First-principles data

Compound, Symmetry, Case, Functional, Remark, Result
Nb₃AlC, Pm3̄m, -, optB88-vdW, -, V/N 16.0 Å³ per atom
Hf₃N₂, R3̄m, using the Ti₃N₂ cell parameters, DFT (PBEsol), -, phonon contribution to the basal-plane electrical resistivity at 300 K 34.42 μΩ-cm; phonon resistivity ρ_ph parallel to c at T = 300 K 15.81 μΩ-cm; EPC constant λ 0.412; electron mean free path at 300 K 7.701 nm
CsCl-type YRh, -, -, LDA+SOC, -, DOS near E_F (about ±0.2 eV) 0.525 states/eV per atom; average electron speed at the Fermi level 4.720 10⁵ m/s
Heusler MnCo₂Sn, -, "uniaxially strained by +3% along [110], zero transverse strain", hybrid DFT (HSE06), doubtful; without LO-TO splitting, top zone-centre optical mode 229 cm^-1
Sn₂PbSi₅, P4̄2m, -, DFT (r2SCAN), -, lowest ω_opt(Γ) (< 0 if imaginary) 59.93 cm^-1
V2GaC, R3m, -, rev-vdW-DF2, -, V/N 11.8 Å³ per atom
IrCuZnSn, I4̄m2, -, hybrid DFT (HSE06), without LO-TO splitting, top zone-centre optical mode 196 cm^-1
Rb₄MgP₂, R3̄m, -, DFT (r2SCAN), -, hole effective mass m_h* harmonically averaged over directions 2.450 m_e
YInN₂, I4₁/amd, -, PET-OMAD-S+D3(BJ) (machine-learned potential), without LO-TO splitting, top zone-centre optical mode 512 cm^-1
MgCd₃S₃Se, Pm, -, DFT (r2SCAN), -, V/N 25.5 Å³ per atom
Sr₂CdO₃, Immm, -, AM05, doubtful: it includes the strain energy of another functional's geometry, ΔH_f -2.12 eV atom⁻¹
Ga₅N₂As₃, Imm2, -, hybrid DFT (HSE06), -, V/N 17.5 Å³ per atom
MgHfZn, P4/nmm, -, DFT (r2SCAN), -, a-axis lattice constant 3.277 Å; c lattice constant 10.70 Å; mass per unit volume 7.754 g/cm3; mean nearest-neighbor separation 2.827 Å
ScAgSe₂, R3m, uniaxial [0001] strain of +3%, PET-OMat-S+D3(BJ) (machine-learned potential), -, V/N 23.2 Å³ per atom
MoSi2-type Au₂Al, -, "+1% (001) biaxial strain, out-of-plane dimension fixed", DFT (r2SCAN), -, lowest ω_opt(Γ) (< 0 if imaginary) 81.92 cm^-1
Cs2AgIrCl6, P-3m1, -, DFT (r2SCAN), -, ΔH_f -1.38 eV atom⁻¹